| Compound | Space group | System | Method | Remark | Result |
|---|---|---|---|---|---|
| the gas-phase dissociative electron attachment e⁻ + Cr(OH)2 → Cr(OH) + OH⁻ | - | - | PBE0-D3(BJ)//ωB97X-D3(BJ) | not checked against measurements | thermochemical threshold energy at 0 K 2.40 eV |
| amorphous Si3N4 with surface densities of 4.3 NH2 and 4.3 NH per nm² | - | reaction N-H* + MoCl5 → N-MoCl4* + HCl at a full inhibitor layer of 2,2,6,6-tetramethyl-3,5-heptanedione (enol) (bound by Hthd + NH2* → C11H19O2* + NH3; 1.7 per nm²), supercell area of 1.16 nm² | r2SCAN+rVV10 | not checked against measurements; a higher saddle may lie on the way; from a constrained structure, not a true saddle; its edge-sharing tetrahedra may be unusually reactive; its electronic state is in doubt; one patch of a glass that a learned potential made; the slab has a lower form | activation barrier (from the adsorbed state) 1.70 eV |
| germanium | Fd-3m, No. 227 | pulled along [100] under a steady isostatic pressure of 8 GPa, otherwise free to deform, stress and strain zeroed after pressurization | r²SCAN | - | transverse strain (perpendicular to the load and to [010], at 15% tensile strain) -3.7 %; transverse strain (perpendicular to the load and to [010], at 17.5% tensile strain) -4.2 %; transverse strain (perpendicular to the load and to [010], at 20% tensile strain) -4.8 % |
| reduced-density amorphous InGaZnO4 (ρ = 5.24 g cm⁻³) | - | O atom (neighbours Ga at 1.86 Å (which has 4 O), Ga at 1.91 Å (4 O), In at 2.30 Å (5 O); 3.17 Å from the defect) at an O vacancy (charge +1; the missing O was bonded to 1 In and 2 Zn; nearest metals Zn at 2.1 Å, Zn at 2.2 Å, In at 2.2 Å, Zn at 3.5 Å and In at 5.0 Å) | r²SCAN | not checked against measurements; a learned potential made the glass; this form is never the stable one in HSE06 | isotropic ¹⁷O hyperfine coupling -51.3 MHz; principal ¹⁷O hyperfine value (smallest in size) -44.8 MHz; principal ¹⁷O hyperfine value (middle in size) -45.0 MHz; principal ¹⁷O hyperfine value (largest in size) -64.0 MHz |
| clean TiN(100) | - | reaction SiMe3(NMe2) → SiMe3* + NMe2* (dissociative adsorption), surface supercell of 1.16 nm² | rev-vdW-DF2//r2SCAN+rVV10 | r2SCAN+rVV10 missed its lab check on barriers; a lower path may exist | transition-state energy (relative to the separated reactants) 0.26 eV; reverse barrier 0.51 eV |
| GaF3(01-12) at its fivefold site | - | reaction Ga* + 3 F* + C2H6(g) → Ga vacancy + GaF2(C2H5)(g) + HF(g) at a top Ga atom (originally bonded to 5 F), 2.01 nm² cell | rev-vdW-DF2//r2SCAN+rVV10 | r2SCAN+rVV10 missed its lab check on which materials etch | overall reaction energy per atom removed 4.23 eV |
| amorphous Al2O3 with 7.2 OH per nm² | - | W(CO)6 adsorbed on a full inhibitor layer of (dimethylamino)trimethylsilane (bound by SiMe3(NMe2) + H* → SiC3H9* + C2H7N; 2.7 per nm²), less one molecule per cell,, 1.11 nm² cell | HSE06-D3(BJ)//r2SCAN+rVV10 | not checked against measurements; one patch of a glass that a learned potential made; the slab has a lower form | molecular adsorption energy (negative if bound) -0.77 eV |
| H interstitial at Si3N4/polar Al0.25Ga0.75N interfaces | - | 1.2 Å into the Al0.25Ga0.75N from interface 1, the metal face, (0001), of Al0.25Ga0.75N against Si3N4, bonded to 1 N at charge +1, bonded to 2 Al + 1 Ga at charge -1 | HSE06 | one site in one model; its depth differs with its charge; this method missed its lab check; includes rebonding | mass-weighted displacement ΔQ between the charge states (+1/-1) 7.8 amu^½ Å |
| free-standing (101) slab of polar orthorhombic (Pca21) ZrO2 with 8 cation layers | - | bulk P ∥ c, 1×2 cell, 1 × [OH⁻(ads) on the +P face, H⁺(ads) on the −P face] per 74 Å² cell | r2SCAN+rVV10 | not checked against measurements; sensitive to the arrangement of H | vacuum level at the polarization's positive face minus that at its negative face -0.83 eV; change in ionisation energy from the bare film (from the bulk band edge, mean of both faces) -0.28 eV |
| amorphous phase of In-Ga-Zn-O with 1:3:6 cation stoichiometry | - | Zn atom (bonded to 4 O; 3.12 Å from the defect) at interstitial H (charge -1; as a hydroxyl; nearest metals Zn at 2.5 Å, Ga at 2.5 Å, In at 2.6 Å, Zn at 2.6 Å and Zn at 2.9 Å) | LAK on r2SCAN geometries | such values missed their lab check; a learned potential made the glass; metals trap two of the electrons, and in HSE06 such forms are almost never as stable as charge +1; includes a lasting rearrangement of the glass | quadrupole coupling C_Q of ⁶⁷Zn -25.5 MHz |
| C | Fd-3m | Cr on C's site, neutral, 2 unpaired electrons, 1e20 defects/cm³ | PBEsol (partly with r2SCAN force constants) + T-matrix and Boltzmann transport | the same calculation in r2SCAN missed its lab check; leaves out scattering by the defect's spin or reorientation; from a small supercell, whose images affect the defect strongly | reduction of the lattice thermal conductivity at 300 K 75 %; added thermal resistivity at 300 K 1.3 m K/kW |
| titanium carbide | Fm-3m, No. 225 | point defect Mn_{Ti}, Δμ_i ≤ 0 and vacancy E_f ≥ 0 as the only bounds on the rich limits, no limits from other compounds | optB86b-vdW on r2SCAN geometries | not checked against measurements | solution energy (Ti-rich, Mn from bulk Mn) 1.51 eV; solution energy (C-rich, Mn from bulk Mn) 0.65 eV |